DFT results

compound; space group; case; theory; density of states within about 0.2 eV of the Fermi energy [states/eV per atom]
BaMgAu; P-62m; (10-10) surface plane, 7.0 Å thick; hybrid DFT (HSE06); 0.585